crystal; space group; case; method; remark; result
diamond cubic Si; Fd-3m, no. 227; complex of a substitutional tin impurity and nitrogen in an interstitial position, charge 0, spin 1/2, about Cs symmetry, nucleus: Si with 1 N at 1.73 Å and 3 Si at 2.29 to 2.65 Å, with the most spin; DD-PBE0 on HSE06 geometries; sensitive to the k-mesh; spin density integrated over the atom's Voronoi cell 0.321 electrons
alpha-quartz SiO2; -; complex of an arsenic-for-silicon substitution and a silicon vacancy, charge 0, spin 1/2, about C1 symmetry, nucleus: Si with 4 O at 1.60 to 1.69 Å, 2.44 Å from the atom with the most spin; PBEsol on HSE06 geometries; -; spin density integrated over the atom's Voronoi cell 0.008 electrons
4H-SiC; P63mc; interstitial W, 4H polytype, charge +3, spin 1/2, about Cs symmetry, nucleus: W with 6 C at 1.98 to 2.48 Å and 5 Si at 2.25 to 2.50 Å, part of the defect and with the most spin; DFT-HSE06; -; "spin density integrated over the atom's Voronoi cell 0.421 electrons; site-projected net spin of s character (PAW sphere) 0.025 electrons; spin-up minus spin-down p occupation in the atom's PAW sphere 0.001 electrons; d-projected spin magnetization within the atom's PAW sphere 0.408 electrons; f component of the site's PAW-sphere spin magnetisation 0.002 electrons"
monoclinic HfO2; -; ruthenium in an interstitial position, charge +2, spin 1, about Ci symmetry, nucleus: Hf with 7 O at 2.05 to 2.24 Å and 1 Ru at 2.56 Å, 2.56 Å from the atom with the most spin, mean of 2 alike; PBEsol on HSE06 geometries; the ground state is unsure; spin density integrated over the atom's Voronoi cell -0.009 electrons